| compound | theory | remark | result |
|---|---|---|---|
| InGaP2(001) with a LaC2 overlayer | r2SCAN with HSE06 band edges | this method failed its lab check | Ec − EF at the interface 0.50 eV; EF − Ev at the interface 1.23 eV |
| ZnWO4(010) grown on BeSiN2(010) | r2SCAN+rVV10 with HSE06 band edges | - | valence band offset Ev(film) − Ev(substrate) -0.70 eV; conduction band offset Ec(film) − Ec(substrate) -2.85 eV |
| W2C(111)/Cu(100) interface | r2SCAN+rVV10 | - | work of separation 3.83 J/m²; d_min (film–substrate) 2.07 Å; junction contact potential -0.25 eV |
| Nb3Sn(100)/KF(100) interface | r2SCAN+rVV10 | this method failed a lab check: work of separation | work of separation 0.79 J/m² |